Calculated properties

When beta-VTeO$_{4}$ is calculated with r2SCAN, the G-modulus is 30 GPa and the Young's modulus (Y) is 71 GPa. When TaSi (Immm) is calculated with r2SCAN, the G-modulus is 113 GPa and the Young's modulus (Y) is 283 GPa. When Ca2 F6 Mn1 (P$\bar{3}$m1, trigonal) is calculated with r²SCAN+U, the G-modulus is 40 GPa and the Young's modulus (Y) is 106 GPa. When Cu6 In1 O8 (Fm$\bar{3}$m, cubic) is calculated with r2SCAN, the G-modulus is 42 GPa and the Young's modulus (Y) is 115 GPa. When fluorite-type PtAl2 (Fm-3m) is calculated with r2SCAN, the G-modulus is 45 GPa and the Young's modulus (Y) is 123 GPa. When Ta2Ni2Be15 (R-3m) is calculated with r2SCAN, the G-modulus is 148 GPa and the Young's modulus (Y) is 340 GPa. When Sb4 Te3 (R$\bar{3}$m, rhombohedral) is calculated with r²SCAN+rVV10, the G-modulus is 22 GPa and the Young's modulus (Y) is 54 GPa. We ran r2SCAN on In1 S1 (Pnnm, orthorhombic) and found that its G-modulus is 19 GPa and its Young's modulus (Y) is 47 GPa. When Li2HfTeO6 (R3) is calculated with r2SCAN, the G-modulus is 104 GPa and the Young's modulus (Y) is 249 GPa. We ran r²SCAN+U+rVV10 on K$_{6}$Na$_{2}$MnW$_{6}$O$_{24}$·12H$_{2}$O (R$\bar{3}$m, rhombohedral) and found that its G-modulus is 12 GPa and its Young's modulus (Y) is 33 GPa. When Pd5Au2Sn (I4/mmm) is calculated with r2SCAN, the G-modulus is 48 GPa and the Young's modulus (Y) is 133 GPa. When Al4 Co1 La1 (Pmma, orthorhombic) is calculated with r2SCAN, the G-modulus is 65 GPa and the Young's modulus (Y) is 156 GPa. When γ-TiAl (P4/mmm, tetragonal) is calculated with r2SCAN, the G-modulus is 76 GPa and the Young's modulus (Y) is 187 GPa. In the lab, TiAl (L1_0 (gamma), P4/mmm) shows a Young's modulus of 176.9 GPa (polycrystal, 298 K, single-phase, composition off-stoichiometric, as extruded, tensile test). In the lab, TiAl (γ, P4/mmm) shows a shear modulus of 75.7 GPa (298 K). When Ge1 Li1 Zr1 (P4/nmm, tetragonal) is calculated with r2SCAN, the G-modulus is 55 GPa and the Young's modulus (Y) is 135 GPa. We ran r²SCAN+rVV10 on Ba1 S3 Te1 (Pnma, orthorhombic) and found that its G-modulus is 17 GPa and its Young's modulus (Y) is 44 GPa. We ran r2SCAN on Ir1 O1 Ti3 (Cmcm, orthorhombic) and found that its G-modulus is 95 GPa and its Young's modulus (Y) is 248 GPa.